* InGaZnO4 (amorphous, quench rate = 3 K/ps), O atom (bonded to 2 In, 1 Ga and 1 Zn; 2.78 Å from the defect) at interstitial H (charge -1; as a hydroxyl; nearest metals Ga at 2.4 Å, Ga at 2.4 Å, Zn at 2.5 Å, In at 3.1 Å and In at 3.2 Å): r2SCAN (remark: such values missed their lab check; a learned potential made the glass; metals trap two of the electrons, and in HSE06 such forms are almost never as stable as charge +1; includes a lasting rearrangement of the glass) ¹⁷O quadrupolar coupling constant C_Q -2.03 MHz, electric-field-gradient (EFG) asymmetry η 0.38